First-principles data

Formula, Symmetry, Functional, Total magnetic moment per atom [μB/atom]
LuLa3O6, No. 12, r²SCAN, 0.00